DFT (r2SCAN) predicts that As3Sc6Se2Te (C2/m) has a Drude plasma energy ħΩ_p of 3.69 eV, a square root of the mean-square Fermi velocity of 5.08 ×10⁵ m/s, a λ × ρ_0 of 19.2 ×10⁻¹⁶ Ω m², a plasma frequency along the direction where it is lowest of 3.04 eV, a plasma frequency along the direction where it is highest of 4.10 eV and a ρ × λ (best axis) of 16.4 ×10⁻¹⁶ Ω m².